Computed values

With r²SCAN, we obtain for CrNiPt2 in P4/mmm a magnetisation of 0.83 T and a spin polarisation at Fermi level of 23 %. Calculations on Sc6Pd5Sn in Cmmm with r²SCAN yield an interband ε2 (0.5 eV) of 86, an interband ε2 (0.75 eV) of 35, an interband ε2 (1 eV) of 19, an interband ε2 (1.25 eV) of 10, an interband ε2 (1.5 eV) of 8.9 and an interband ε2 (2 eV) of 6.9. With r2SCAN+U, we obtain for Sr5Ca3Mn7FeO24 in Cm a nearest neighbours (Mn–O) of 1.86 Å, a nearest neighbours (Fe–O) of 1.88 Å, a nearest neighbours (Ca–O) of 2.39 Å and a nearest neighbours (Sr–O) of 2.48 Å. With HSE, we obtain for C17H13Cl2NO4 in P-1 a calculated band gap of 3.4 eV. Calculations on MgTiPd2Cu2Al2 in P-4m2 with r²SCAN yield a states at the Fermi level per eV per atom of its element (Ti 3d) of 1.27, a states at the Fermi level per eV per atom of its element (Pd 4d) of 0.18, a states at the Fermi level per eV per atom of its element (Cu 3d) of 0.12 and a states at the Fermi level per eV per atom of its element (Al 3p) of 0.38. With r²SCAN, we obtain for LaAu3Ga7 in R-3c an absorption of a small sphere in water (400 to 700 nm) of 10 μm²/μm³ and an absorption of a small sphere in water (700 to 1350 nm) of 2.7 μm²/μm³. Calculations on Sr2TiPt4Ge3 in P-4m2 with r²SCAN yield a resistivity times mean free path along worst axis of 74.7 ×10⁻¹⁶ Ω m². With r²SCAN, we obtain for Ca2Pd3CuSi4 in P-4m2 a nearest neighbours (Cu–Si) of 2.43 Å, a nearest neighbours (Pd–Si) of 2.43 Å and a nearest neighbours (Ca–Si) of 3.17 Å. With r2SCAN+rVV10, we obtain for C8H36N4O16P4 in P-1 a nearest neighbours (H–O) of 0.97 Å, a nearest neighbours (H–N) of 1.04 Å, a nearest neighbours (C–H) of 1.09 Å, a nearest neighbours (C–N) of 1.49 Å and a nearest neighbours (P–O) of 1.50 Å. With r²SCAN, we obtain for CaYAuGa in P4mm a bulk modulus of 60 GPa. With r²SCAN, we obtain for V5GaAl2 in I4/mmm a field gradient Vzz (Ga) of -0.96 ×10²¹ V/m², a field gradient's asymmetry (Ga) of 0.00, a quadrupole coupling size (Ga) of 3.99 MHz, a highest NQR line (Ga) of 1.99 MHz, a field gradient Vzz (Al) of -1.98 ×10²¹ V/m² and a field gradient's asymmetry (Al) of 0.00. Calculations on BaSrYBiO6 in F-43m with r²SCAN yield a gap slope with pressure of 70.0 meV/GPa, a calculated gap slope with log volume of -9.12 eV, a calculated least direct gap slope with log volume of -9.96 eV and a hydrostatic bulk modulus of 130 GPa. With r²SCAN, we obtain for SrMg3Al in P21/m a reflectance (450 nm) of 72 %, a reflectance (550 nm) of 70 %, a reflectance (633 nm) of 69 % and a reflectance (650 nm) of 68 %. Calculations on La4BiTe7 in P-4m2 with r2SCAN+rVV10 yield an interband ε2 (0.5 eV) of 5.4, an interband ε2 (0.75 eV) of 2.1, an interband ε2 (1 eV) of 1.9, an interband ε2 (1.25 eV) of 1.3, an interband ε2 (1.5 eV) of 1.8 and an interband ε2 (2 eV) of 4.2. Calculations on Pd12Sn3Ge in P4/mmm with r²SCAN yield a reflectance (450 nm) of 64 %, a reflectance (550 nm) of 68 %, a reflectance (633 nm) of 69 % and a reflectance (650 nm) of 68 %. Calculations on Cu2Mg(PO4)2 in C2 with r2SCAN shifted to the HSE06 gap yield a refractive index at 589 nm (along b) of 1.71, a refractive index at 589 nm (at 46° from a) of 1.81 and a refractive index at 589 nm (at 20° from c) of 1.85. Calculations on Bi4As2S3 in P-3m1 with r2SCAN+rVV10 yield a hole mass (in the ab plane) of 0.29 m_e and a hole mass (along c) of 3.5 m_e. With r²SCAN, we obtain for Er7Au2Te2 in C2/m (remark: metallic, and in good metals electrons carry most of the heat) a bulk over shear modulus of 1.80, a longitudinal sound speed of 3.37 km/s, a transverse sound speed of 1.90 km/s, a mean sound speed of 2.12 km/s, a Debye temperature of 211 K and a minimum lattice thermal conductivity of 0.45 W/(m K). With r²SCAN, we obtain for C15 GdIr2 a states at the Fermi level per eV per atom of its element (Gd 5d) of 0.28, a states at the Fermi level per eV per atom of its element (Gd 4f) of 0.016 and a states at the Fermi level per eV per atom of its element (Ir 5d) of 0.48. With r²SCAN, we obtain for Sc5NiCu4 in P4/mmm a shear modulus of 44.5 GPa, a Young's modulus of 116 GPa, a Poisson ratio of 0.31, a density of 5.35 g/cm³, a hydrostatic bulk modulus of 99.6 GPa and a universal anisotropy index of 0.05. Calculations on BaRh2Ga9 in P6/mmm with r²SCAN yield a reflectance (450 nm) of 62 %, a reflectance (550 nm) of 62 %, a reflectance (633 nm) of 66 % and a reflectance (650 nm) of 66 %. Calculations on Ba3MgZn in Cmcm with r²SCAN yield a permittivity at 633 nm (ε1) of -3.5 and a permittivity at 633 nm (ε2) of 9.2. Calculations on FeBe5 in F-43m with r²SCAN yield a shear modulus of 127 GPa, a Young's modulus of 285 GPa, a Poisson ratio of 0.13, a density of 3.31 g/cm³, a hydrostatic bulk modulus of 127 GPa and a universal anisotropy index of 0.04. Measurements on FeBe5 (phase not stated) find a density of 3.289 g/cm³ (X-ray density). Calculations on SrNi2RhGa4 in R-3m with r²SCAN yield a field gradient's asymmetry (Rh) of 0.00.